| crystal | case | method | mean length of the In atom's bonds to the host (in the top atomic layer) [Å] | mean length of the In atom's bonds to the host (in the second atomic layer) [Å] | mean length of the In atom's bonds to the host (in the third atomic layer (between the dimer rows)) [Å] | mean length of the In atom's bonds to the host (in the third atomic layer (under a dimer row)) [Å] | mean length of the In atom's bonds to the host (in the fourth atomic layer (between the dimer rows)) [Å] | mean length of the In atom's bonds to the host (in the fourth atomic layer (under a dimer row)) [Å] |
|---|---|---|---|---|---|---|---|---|
| H-covered Si(001)-2×1, strained by −1.5% in its plane | neutral In atom on Si's site, 2.29 nm² cell | r²SCAN+rVV10 | 2.65 | 2.57 | 2.55 | 2.54 | 2.54 | 2.50 |